Computed values

Within DFT (PBEsol), a neutral Sn-on-K antisite in SnTaK₂O₆ [No. 225] (30-atom simulation cell) is found to have a N(E) within ~0.4 eV of E_F of 0.004 states/eV per atom. Within hybrid DFT (HSE06), a F-for-S substitution in MoK₂O₃S [No. 2] (1/4 substitution) is found to have a length of lattice vector a of 6.157 angstrom, a b lattice parameter of 7.198 angstrom, a c of 7.777 angstrom, an average distance from the impurity site to its closest neighbour of 2.036 angstrom and a relative change in mean atomic volume of -1.319 %.